- AgBiPCl, isolated sheet, in-plane strain: +1%, biaxial: MACE-MPA-0 (machine-learned potential) softest optical mode frequency at q = 0 (negative if unstable) -39.18 cm⁻¹
- W₃NbGe₂Si₆ (space group C2/m, monoclinic): SevenNet-l3i5 (machine-learned potential) softest optical mode frequency at q = 0 (negative if unstable) 78.43 cm⁻¹
- ordered Ge₀.₅Si₀.₅O₂ (space group C222₁, orthorhombic): PBEsol softest optical mode frequency at q = 0 (negative if unstable) 58.99 cm⁻¹
- GeSi3O8 (space group C2/m), -1% biaxial strain in the (100) plane: PBEsol softest optical mode frequency at q = 0 (negative if unstable) 198.3 cm⁻¹, average electronic part of the relative permittivity 3.635, static refractive index n(0) averaged over directions 1.907
- LaAl₂ (space group Fd-3m, cubic), fixed CaAl₂ cell: PBE softest optical mode frequency at q = 0 (negative if unstable) 117.4 cm⁻¹
- BSb, isolated sheet: SevenNet-0 (machine-learned potential) softest optical mode frequency at q = 0 (negative if unstable) 43.56 cm⁻¹
- ordered Cd₀.₅Zn₀.₅Se (space group P6₃mc, hexagonal), -3% (0001) biaxial strain: PBEsol softest optical mode frequency at q = 0 (negative if unstable) 28.74 cm⁻¹
- Cu6SnMoS8 (space group Pm): PET-MAD-S 1.6 (machine-learned potential) softest optical mode frequency at q = 0 (negative if unstable) 55.82 cm⁻¹
- ScInGa₂O₆ (space group R3, rhombohedral): PBEsol softest optical mode frequency at q = 0 (negative if unstable) 140.2 cm⁻¹, average electronic part of the relative permittivity 4.659, static refractive index n(0) averaged over directions 2.158, optical birefringence (extraordinary minus ordinary) -0.070
- RuNiSi₂ (space group P4/mmm, tetragonal): SevenNet-l3i5 (machine-learned potential) softest optical mode frequency at q = 0 (negative if unstable) 122.0 cm⁻¹
- SnPb₃S₄ (space group Pm-3m, cubic), fixed SnPb₃Se₄ cell: PBEsol softest optical mode frequency at q = 0 (negative if unstable) -121.7 cm⁻¹
- SnMgSe₂ (space group R-3m, rhombohedral): PBE softest optical mode frequency at q = 0 (negative if unstable) 63.80 cm⁻¹
- Al₂O₃ (space group Cmc2₁, orthorhombic): PBEsol softest optical mode frequency at q = 0 (negative if unstable) 153.1 cm⁻¹, average electronic part of the relative permittivity 2.580; vs experiment: Al2O3 (R-3c): electronic permittivity = 3.1 (single crystal, 300 K)
- Zn3SeTe2 (space group C2/m): PET-MAD-S 1.6 (machine-learned potential) softest optical mode frequency at q = 0 (negative if unstable) -73.19 cm⁻¹
- SnGe (space group P63mc), +1.6% uniaxial strain along [11-20]: LDA softest optical mode frequency at q = 0 (negative if unstable) 39.92 cm⁻¹
- ordered Sn₀.₂₅Si₀.₇₅ (space group P-4m2, tetragonal), fixed GeSi₃ cell: LDA softest optical mode frequency at q = 0 (negative if unstable) 60.84 cm⁻¹
- B1 InSb, +1.5% equibiaxial strain in (001), other strain components zero: LDA softest optical mode frequency at q = 0 (negative if unstable) 92.12 cm⁻¹
- ordered K₀.₅Na₀.₅AlTe₂ (space group I422, tetragonal), ε_[001] = -1.5%, uniaxial: r2SCAN softest optical mode frequency at q = 0 (negative if unstable) 11.77 cm⁻¹
- PtCo₂Si₆ (space group P-3m1, trigonal): PET-OMat-S (machine-learned potential) softest optical mode frequency at q = 0 (negative if unstable) 71.81 cm⁻¹
- Cu3Au-type Ni₃Pt: vdW-DF2 softest optical mode frequency at q = 0 (negative if unstable) 121.8 cm⁻¹
- ordered InP₀.₂₅As₀.₇₅ (space group Cm, monoclinic): SevenNet-l3i5 (machine-learned potential) softest optical mode frequency at q = 0 (negative if unstable) 51.09 cm⁻¹
- CeYCo6B4 (space group P6/mmm): PET-OMat-S (machine-learned potential) softest optical mode frequency at q = 0 (negative if unstable) 94.08 cm⁻¹
- ordered Si₀.₅Ge₀.₅ (space group Pm, monoclinic), ε_[001] = -1%, uniaxial: PBEsol softest optical mode frequency at q = 0 (negative if unstable) 61.40 cm⁻¹
- Sb₂SSeTe, isolated sheet, in-plane strain: +1.5%, biaxial: PBE softest optical mode frequency at q = 0 (negative if unstable) 35.08 cm⁻¹